| Crystal | Space group | Case | Functional | Strain-induced change in total energy [meV per atom] | Uniaxial stress σ (positive in tension) [GPa] |
|---|---|---|---|---|---|
| Zr6N | P-31m, No. 162 | [11-20] axis strained uniaxially by +0.5% | SevenNet-0 (machine-learned potential) | 0.049 | 0.137 |